At the derived from r²SCAN, and from the RPA on the lowest face (on RPBE's orbitals, with r²SCAN's relaxation) level, Hf2Zn [I4/mmm, No. 139] shows a shear modulus × atomic spacing / surface energy (RPA) of 9.7.
At the derived from r²SCAN, and from the RPA on the lowest face (on RPBE's orbitals, with r²SCAN's relaxation) level, Zr2Au [I4/mmm, No. 139] shows a shear modulus × atomic spacing / surface energy (RPA) of 7.22.